Rh3Al (space group P63/mmc), neutral Al-on-Rh antisite, 24-atom cell, Rh-rich; r2SCAN meta-GGA; energy of formation 0.73 eV
TaTiSr$_{2}$O$_{6}$ (space group P4/mmm, #123), neutral vacancy on the Sr sublattice, 30-atom cell, from the pure elements; DFT (PBE); energy of formation 2.60 eV
Zr$_{2}$SiGeO$_{8}$ (space group C2, #5), neutral vacancy on the O sublattice (next to 1 Si), 24-atom cell, from the pure elements; DFT (PBE) (remark: doubtful: it includes the strain energy of another functional's geometry); energy of formation 5.54 eV
cubic TiSrO$_{3}$, neutral vacancy on the Sr sublattice, 40-atom cell, from the pure elements; r²SCAN+rVV10 (remark: doubtful: it includes the strain energy of another functional's geometry); energy of formation 9.89 eV
LaP$_{5}$ (space group P2$_{1}$/m, #11), neutral vacancy on the La sublattice, 36-atom cell, La-rich; DFT (PBE) (remark: doubtful: it includes the strain energy of another functional's geometry); energy of formation 4.70 eV
ZrTiN2 (space group R-3m), neutral Zr vacancy, 28-atom cell, from the pure elements; PET-OMat-S (machine-learned potential); energy of formation 2.61 eV
ScB7N8 (space group Cm), neutral N vacancy (site 5 of 8), 48-atom cell, from the pure elements; rev-vdW-DF2; energy of formation 5.49 eV
Ti2MnCo (space group Fm-3m), neutral Mn-on-Co antisite, 32-atom cell, from the pure elements; DFT (PBEsol); energy of formation 0.24 eV
Hf3TiO8 (space group P-43m), neutral O vacancy (3-fold site), 24-atom cell, from the pure elements; MACE-MPA-0 (machine-learned potential); energy of formation 5.09 eV
GeSi$_{5}$ (space group C2/m, #12), neutral interstitial Li atom, 36-atom cell, Ge-rich; PET-OMat-S (machine-learned potential); energy of formation 0.00 eV
SnGe$_{2}$SeTe$_{2}$ (space group P3m1, #156), neutral antisite Te on the Ge sublattice (next to 6 Te), 24-atom cell, from the pure elements; PW91 (remark: doubtful: it includes the strain energy of another functional's geometry); energy of formation 1.48 eV
A15 Cr$_{3}$Si, neutral vacancy on the Cr sublattice, 32-atom cell, Si-rich; MACE-MPA-0 (machine-learned potential); energy of formation 1.62 eV